Computed values

Ni₂CuAl₄ [R3m], (11-20)-oriented surface, 6.9 Å film by PET-OMat-S (machine-learned potential) => surface energy 1.33 J/m²
Ti4Ag3 [I4/mmm], (110) surface, 8.1 Å film by EAM (force field) => surface energy 1.22 J/m²
Mn₃P [Cmcm], (001)-oriented surface, 3.4 Å film by r²SCAN+rVV10 (remark: not the ground state; doubtful: it includes the strain energy of another functional's geometry) => surface energy 1.48 J/m²
La₄PdZn [P4/mcc], (101)-oriented surface, 4.7 Å film by r2SCAN meta-GGA (remark: doubtful: it includes the strain energy of another functional's geometry) => surface energy 0.74 J/m²
Hf₂Ru₆C [Fm-3m], (111)-oriented surface, 4.6 Å film by r2SCAN meta-GGA => surface energy 2.69 J/m²
Y₂NiGe [P2₁/m], (010)-oriented surface, 8.2 Å film by DFT (PBEsol) => surface energy 1.42 J/m²
Ga₄NP₂Sb [P3m1], (11-20)-oriented surface, 9.5 Å film by HSE06 hybrid DFT (remark: doubtful: it includes the strain energy of another functional's geometry) => surface energy -0.04 J/m²
Mg₂Si [P4/nmm], (100)-oriented surface, 10.3 Å film by mBEEF (remark: doubtful: it includes the strain energy of another functional's geometry) => surface energy 0.81 J/m²
Y2PtTe [R-3m], (11-20) surface, 8.2 Å film by rMS-RPBEl (remark: doubtful: it includes the strain energy of another functional's geometry) => surface energy 0.85 J/m²
CaLaInGa [F-43m], (110)-oriented surface, 10.7 Å film by DFT (PBEsol) => surface energy 0.78 J/m²
YSc₂Al [P4mm], (110)-oriented surface, 9.4 Å film by DFT-LDA (remark: doubtful: it includes the strain energy of another functional's geometry) => surface energy 1.32 J/m²
BSi2P [I-42d], (110) surface, 12.3 Å film by r2SCAN meta-GGA => surface energy 1.90 J/m²
Sc₃S₂ [R-3m], (11-20)-oriented surface, 5.3 Å film by DFT (PBEsol) => surface energy 1.24 J/m²
Zn₂In₂O₅ [R3m], (11-20)-oriented surface, 3.4 Å film by MACE-MPA-0 (machine-learned potential) => surface energy 0.69 J/m²
Sr₃V₂O₈ [C2], (100)-oriented surface, 4.4 Å film by r2SCAN meta-GGA (remark: doubtful: it includes the strain energy of another functional's geometry) => surface energy 0.89 J/m²
ScHfRhCo [F-43m], (110) surface, 4.5 Å film by HSE06 hybrid DFT (remark: doubtful: it includes the strain energy of another functional's geometry) => surface energy 1.87 J/m²
Zr₄Zn₃Al [P4/mmm], (110)-oriented surface, 10.8 Å film by HSE06 hybrid DFT (remark: doubtful: it includes the strain energy of another functional's geometry) => surface energy 1.75 J/m²
V₂MoCr [Fm-3m], (110)-oriented surface, 12.6 Å film by DFT-LDA (remark: doubtful: it includes the strain energy of another functional's geometry) => surface energy 3.17 J/m²
Nb₂CN [Cmc2₁], (110)-oriented surface, 8.2 Å film by DFT-LDA (remark: doubtful: it includes the strain energy of another functional's geometry) => surface energy 3.07 J/m²
CoIn₂ [Fddd], (100)-oriented surface, 5.2 Å film by MACE-MPA-0 (machine-learned potential) => surface energy 0.90 J/m²
La3Zn2Ga [Cmmm], (100) surface, 10.5 Å film by PET-OMAD-S (machine-learned potential) => surface energy 0.70 J/m²
La₄PdAg₃ [P4/mmm], (110)-oriented surface, 10.6 Å film by DFT (PBEsol) => surface energy 0.81 J/m²
MnP-type PdGe, (110)-oriented surface, 7.6 Å film by SOGGA (remark: doubtful: it includes the strain energy of another functional's geometry) => surface energy 1.48 J/m²
hexagonal perovskite RbCoCl3 [P63/mmc], (11-20) surface, 6.9 Å film by r²SCAN+rVV10 (remark: doubtful: it includes the strain energy of another functional's geometry) => surface energy 0.24 J/m²
Sc₃Hf₂N₄ [C2/m], (001)-oriented surface, 6.7 Å film by PET-OMAD-S (machine-learned potential) => surface energy 1.85 J/m²
Ir₃Zn₇ [C2/m], (100)-oriented surface, 13.3 Å film by DFT (PBEsol) => surface energy 1.95 J/m²
LaPbO₂Cl [P2₁/m], (010)-oriented surface, 8.2 Å film by SevenNet-0+D3(BJ) (machine-learned potential) => surface energy 0.67 J/m²
IrRh2In4 [R-3m], (10-11) surface, 3.8 Å film by r2SCAN meta-GGA => surface energy 1.26 J/m²
In₃Te [R-3m], (11-20)-oriented surface, 4.1 Å film by HSE03+SOC (remark: doubtful: it includes the strain energy of another functional's geometry) => surface energy 0.30 J/m²
BaSnNb₂O₈ [C2/m], (100)-oriented surface, 9.0 Å film by r²SCAN+rVV10 => surface energy 1.75 J/m²
Y₂Pd₂Au [P4/mbm], (100)-oriented surface, 3.7 Å film by N12-SX (remark: doubtful: it includes the strain energy of another functional's geometry) => surface energy 1.43 J/m²
CoNi₄Si₁₀ [I4/m], (101)-oriented surface, 9.1 Å film by OFR2 (remark: doubtful: it includes the strain energy of another functional's geometry) => surface energy 1.66 J/m²